Simulation summary

amorphous phase of Al3O3N, reaction Al-N + H2 → Al-H + H-N of one molecule with one Al-N bond, at one 1.93 Å bond picked for a low product, with the attacked Al bonded to 2 O and 2 N, and the leaving N to 4 Al at angles of 100°, 107° and 107° to the bond, in the product / r2SCAN+rVV10 (remark: a learned potential made the glass; other bonds change too) / Al(attacked)–N(leaving) distance: 3.20 Å / Al···H separation of the attacked centre and the guest molecule's attacking atom: 1.60 Å / distance of the transferred hydrogen from the incoming molecule's attacking hydrogen: 3.16 Å / N(leaving)–H(transferred) distance: 1.03 Å
amorphous phase of AlN, reaction Al-N + CH3OH → Al-OCH3 + H-N of one molecule with one Al-N bond, product of attack at the Al of one AlN4 unit, on a typical 1.87 Å bond whose leaving N was shared by 3 Al at 110° and 114° to it / r2SCAN+rVV10 (remark: a learned potential made the glass; other bonds change too; the molecule splits at another bond first; the attacked bond doesn't fully break) / Al(attacked)–N(leaving) distance: 1.94 Å / distance from the molecule-derived O to the attacked Al site: 1.88 Å / interatomic distance between the reacting molecule's O and the migrating H: 1.97 Å / N(leaving)–H(transferred) distance: 1.03 Å